DFT results

## W$_4$NbC$_5$ in No. 38
r²SCAN+SOC results
volume: 11 Å³/atom

## Ba4TlIn3Sb4 in Cm
DFT-r2SCAN results
volume: 38 Å³/atom